ScMn<sub>4</sub>P<sub>2</sub> (P4<sub>2</sub>/mnm) was studied in r2SCAN + spin-orbit coupling, where its orbital magnetic moment of manganese with spins along c equals 0.020 Bohr magnetons and its m<sub>orb</sub>(Mn) for M ∥ a equals 0.012 Bohr magnetons.
Within r2SCAN + spin-orbit coupling, La<sub>12</sub>MgCo<sub>6</sub> (Im-3) is found to have an orbital moment μ<sub>L</sub> of La for b-axis magnetisation of -0.012 Bohr magnetons.
FePd2Pt5 (I4/mmm) was studied in r2SCAN + spin-orbit coupling, where its orbital magnetic moment of iron with spins along c equals 0.071 Bohr magnetons, its orbital magnetic moment of palladium with spins along c equals 0.025 Bohr magnetons, its m<sub>orb</sub>(Fe) for M ∥ a equals 0.069 Bohr magnetons and its m<sub>orb</sub>(Pd) for M ∥ a equals 0.003 Bohr magnetons.
Within r2SCAN + spin-orbit coupling, CaCo<sub>2</sub>Ga (R-3m) is found to have an orbital magnetic moment of gallium with spins along c of -0.004 Bohr magnetons and a m<sub>orb</sub>(Ga) for M ∥ a of 0.005 Bohr magnetons.
Within r2SCAN + spin-orbit coupling, AgCrF<sub>4</sub> (Pmna) is found to have an orbital moment μ<sub>L</sub> of Cr for b-axis magnetisation of -0.027 Bohr magnetons and a m<sub>orb</sub>(Cr) for M ∥ a of -0.026 Bohr magnetons.
LaFePoO<sub>6</sub> (P-31c) was studied in r2SCAN + spin-orbit coupling, where its m<sub>L</sub>(Fe) with the spin axis along [0.08 0 1] equals 0.015 Bohr magnetons and its m<sub>L</sub>(Fe) with the spin axis along [1 0 −0.02] equals 0.014 Bohr magnetons.
Within r2SCAN + spin-orbit coupling, WFeRhIr (I-4m2) is found to have a m<sub>orb</sub>(Rh) for M ∥ a of 0.006 Bohr magnetons and a m<sub>orb</sub>(Ir) for M ∥ a of 0.012 Bohr magnetons.
Hf<sub>3</sub>Ta<sub>3</sub>FeGa<sub>2</sub> (P-62m) was studied in r2SCAN + spin-orbit coupling, where its orbital magnetic moment of tantalum with spins along c equals -0.007 Bohr magnetons, its orbital magnetic moment of iron with spins along c equals 0.014 Bohr magnetons and its m<sub>orb</sub>(Ta) for M ∥ a equals -0.006 Bohr magnetons.